1. Ti(11-20)/monolayer GaTe junction: r2SCAN+rVV10 with HSE06 band edges (remark: the sheet didn't stay whole; this method failed a lab check: a barrier's change between two contacts, against spectra) Schottky barrier height for electrons 1.20 eV, Schottky barrier height for holes 0.922 eV
2. Fm-3m Rh(110) deposited on Pm-3m NdCd(110), lattice match 4: r2SCAN+rVV10 ideal work of separation (W_sep) 3.89 J/m², shortest interatomic distance across the interface 2.63 Å, Φ(film) − Φ(substrate) 1.01 eV
3. P-6m2 InSe(0001)/P63/mmc GaS(0001): r2SCAN+rVV10 with HSE06 band edges valence band discontinuity ΔEv (positive if higher in the film) 0.426 eV, conduction band discontinuity ΔEc (positive if higher in the film) -0.750 eV
4. P63mc BeO(10-10) deposited on P2/c ZnWO4(010): r2SCAN+rVV10 ideal work of separation (W_sep) 0.851 J/m², shortest interatomic distance across the interface 1.71 Å, interfacial dipole shift 0.714 eV